Task: estimate the G0W0 with the Bethe-Salpeter equation (from r2SCAN) result for sodium selenate (No. 14).
Answer: lowest G₀W₀-BSE excitation energy at Q = 0 3.60 eV and first singlet exciton binding energy using G0W0 levels 1.16 eV

Task: estimate the G0W0 with the Bethe-Salpeter equation (from r2SCAN) result for Cs2 F6 In1 Sc1 (No. 225).
Answer: lowest G₀W₀-BSE excitation energy at Q = 0 6.08 eV and computed exciton binding energy included in the optical gap 1.02 eV

Task: estimate the G0W0 with the Bethe-Salpeter equation (from r2SCAN) result for Li1 N3 Si2 (No. 36).
Answer: lowest G₀W₀-BSE excitation energy at Q = 0 7.18 eV and computed exciton binding energy included in the optical gap 0.70 eV

Task: estimate the G0W0 with the Wannier-Mott model (from r2SCAN) result for FeSi-type ruthenium monosilicide (No. 198) (remark: with the binding by the Wannier-Mott model).
Answer: lowest G₀W₀-BSE excitation energy at Q = 0 0.55 eV

Q: What does G0W0 with the Bethe-Salpeter equation (from r2SCAN) give for monoclinic lithium stannate (No. 15)?
A: The lowest G₀W₀-BSE excitation energy at Q = 0 is 5.62 eV and the computed exciton binding energy included in the optical gap is 0.53 eV.

Q: What does G0W0 with the Bethe-Salpeter equation (from r2SCAN) give for magnesium orthotellurate (No. 148)?
A: The lowest G₀W₀-BSE excitation energy at Q = 0 is 5.72 eV and the computed exciton binding energy included in the optical gap is 0.94 eV.

Q: What does G0W0 with the Wannier-Mott model (from r2SCAN) give for gallium(III) telluride (No. 9)?
A: The lowest G₀W₀-BSE excitation energy at Q = 0 is 1.78 eV.

Task: estimate the G0W0 with the Bethe-Salpeter equation (from r2SCAN) result for SrHf(BO3)2 (R-3).
Answer: lowest G₀W₀-BSE excitation energy at Q = 0 7.04 eV and computed exciton binding energy included in the optical gap 1.20 eV